Computed values

monoclinic As$_2$Se$_3$ (010)/cubic antiperovskite Sr$_3$BiN (110) stack
functional: r2SCAN+rVV10 with HSE06 band edges
valence offset (film less substrate): -1.49 eV
conduction offset (film less substrate): -0.25 eV

R-3m Bi2Te2S(0001) on Cmcm NaAlF4(010)
functional: r2SCAN+rVV10 with HSE06 band edges
valence offset (film less substrate): 4.50 eV

hexagonal CuAlO$_2$ (10-10)/monoclinic Al$_2$O$_3$ (100) stack
functional: r2SCAN+rVV10 with HSE06 band edges
valence offset (film less substrate): 1.88 eV
conduction offset (film less substrate): -1.26 eV

tetragonal Ca$_4$As$_2$O (001)/monoclinic MgV$_2$O$_6$ (001) stack
functional: r2SCAN+rVV10 with HSE06 band edges
valence offset (film less substrate): 3.38 eV
conduction offset (film less substrate): 1.26 eV

I-42d CuAlTe2(110) on I-42d CdSnP2(110), fit 3
functional: HSE06
remark: this method missed its lab check
valence offset (film less substrate): 0.36 eV
conduction offset (film less substrate): 1.26 eV

P21/c SrNb2O6(010) on F-43m GaP(110)
functional: r2SCAN+rVV10 with HSE06 band edges
valence offset (film less substrate): -3.04 eV
conduction offset (film less substrate): -0.74 eV

F-43m AlAs(110) on P-4m2 InGaAs2(112) [zincblende (110)]
functional: r2SCAN+rVV10
remark: not checked against measurements
valence offset (film less substrate): -0.72 eV
conduction offset (film less substrate): 0.71 eV

C2/m ZnV2O6(001) on Pmmn CrSBr(001)
functional: r2SCAN+rVV10 with HSE06 band edges
valence offset (film less substrate): -0.64 eV
conduction offset (film less substrate): 1.21 eV

cubic GaN (100)/SiC (100) [F-43m] stack, lattice match 2
functional: r2SCAN+rVV10 with HSE06 band edges
valence offset (film less substrate): -0.31 eV
lab value: the interface of SiC with GaN: valence band offset 1.02 eV (in size, on 6H-SiC, type-II)

trigonal GeO$_2$ (10-10)/orthorhombic SnWO$_4$ (010) stack
functional: r2SCAN+rVV10 with HSE06 band edges
valence offset (film less substrate): -2.83 eV
conduction offset (film less substrate): 0.82 eV

orthorhombic LaCrO3 (110)/monoclinic Ta2O5 (100) heterojunction
functional: r2SCAN+rVV10 with HSE06 band edges
valence offset (film less substrate): 0.79 eV
conduction offset (film less substrate): 0.51 eV

tetragonal AgInS$_2$ (103)/chalcopyrite CuAlTe$_2$ (103) stack
functional: HSE06
remark: not checked against measurements
valence offset (film less substrate): -0.92 eV
conduction offset (film less substrate): -1.57 eV

P4/mmm Ca3BN3(110) on C2/c Y2SiO5(11-1)
functional: r2SCAN+rVV10 with HSE06 band edges
valence offset (film less substrate): 4.19 eV
conduction offset (film less substrate): -1.08 eV

tetragonal CdGeAs$_2$ (110)/tetragonal AlInP$_2$ (100) [zincblende (110)] stack, lattice match 3
functional: HSE06
remark: this method missed its lab check
valence offset (film less substrate): 0.70 eV
conduction offset (film less substrate): -1.03 eV

cubic BeSe (110)/scheelite-type SrZnF$_4$ (112) stack
functional: r2SCAN+rVV10 with HSE06 band edges
valence offset (film less substrate): 4.44 eV
conduction offset (film less substrate): 0.12 eV

tetragonal Si$_3$Ge (112) [diamond structure (110)]/tetragonal AlGaAs$_2$ (100) [zincblende (110)] stack, lattice match 2
functional: HSE06
remark: not checked against measurements
valence offset (film less substrate): 0.39 eV
conduction offset (film less substrate): -0.54 eV